Calculated properties

[PET-OMat-S (machine-learned potential)] InBN2 (space group P-4m2, no. 115), -3% (001) biaxial strain (remark: doubtful): mean lattice thermal conductivity at 300 K = 46.30 W/(m K), lattice thermal conductivity across the c axis at 300 K = 52.18 W/(m K), lattice thermal conductivity along the c axis at 300 K = 34.53 W/(m K), mean lattice thermal conductivity at 300 K with a single isotope of each element = 46.79 W/(m K)
[PET-OMAD-S (machine-learned potential)] zincblende ZnO: mean lattice thermal conductivity at 300 K = 52.92 W/(m K), mean lattice thermal conductivity at 300 K with a single isotope of each element = 58.70 W/(m K); vs experiment: ZnO (wurtzite, P63mc): thermal conductivity 0.54 W/(cm K) (300 K)
[PET-MAD-S 1.6+D3(BJ) (machine-learned potential)] wurtzite AlN, -2.25% (0001) biaxial strain: mean lattice thermal conductivity at 300 K = 345.1 W/(m K), lattice thermal conductivity across the c axis at 300 K = 353.2 W/(m K), lattice thermal conductivity along the c axis at 300 K = 329.0 W/(m K), mean lattice thermal conductivity at 300 K with a single isotope of each element = 345.6 W/(m K); vs experiment: AlN (P63mc): thermal conductivity 2.5 W/(cm K) (single crystal, 300 K, grown by sublimation); unstrained AlN (hexagonal, P63mc): thermal conductivity 285 W/(m K); unstrained AlN (wurtzite, P63mc): thermal conductivity 180 W/(m K) (ceramic)
[PET-OMAD-S (machine-learned potential)] B3 BeSe: mean lattice thermal conductivity at 300 K = 107.4 W/(m K), mean lattice thermal conductivity at 300 K with a single isotope of each element = 235.0 W/(m K)
[PET-MAD-S 1.6 (machine-learned potential)] InAlPAs (space group P3m1, no. 156), -1.2% (0001) biaxial strain: mean lattice thermal conductivity at 300 K = 35.31 W/(m K), lattice thermal conductivity across the c axis at 300 K = 37.90 W/(m K), lattice thermal conductivity along the c axis at 300 K = 30.15 W/(m K), mean lattice thermal conductivity at 300 K with a single isotope of each element = 35.40 W/(m K)
[PET-MAD-S 1.6 (machine-learned potential)] Al2BAs3 (space group P3m1, no. 156): mean lattice thermal conductivity at 300 K = 47.94 W/(m K), lattice thermal conductivity across the c axis at 300 K = 49.10 W/(m K), lattice thermal conductivity along the c axis at 300 K = 45.61 W/(m K), mean lattice thermal conductivity at 300 K with a single isotope of each element = 48.19 W/(m K)
[PET-MAD-S 1.6+D3(BJ) (machine-learned potential)] rutile HfO2: mean lattice thermal conductivity at 300 K = 24.44 W/(m K), lattice thermal conductivity across the c axis at 300 K = 21.00 W/(m K), lattice thermal conductivity along the c axis at 300 K = 31.34 W/(m K), mean lattice thermal conductivity at 300 K with a single isotope of each element = 24.59 W/(m K); vs experiment: HfO2 (phase not stated): thermal conductivity 1.7 W/(m K) (298 K, typical insulator ceramic, specific gravity 9.0), thermal conductivity 1.7 W/(m K) (typical insulator ceramic), thermal conductivity 1.73 W/(m K) (ceramic)
[PET-OMat-S (machine-learned potential)] zinc-blende AlP (space group F-43m): mean lattice thermal conductivity at 300 K = 89.62 W/(m K), mean lattice thermal conductivity at 300 K with a single isotope of each element = 89.62 W/(m K); vs experiment: thermal conductivity 92 W/(m K) (sphalerite, 300 K)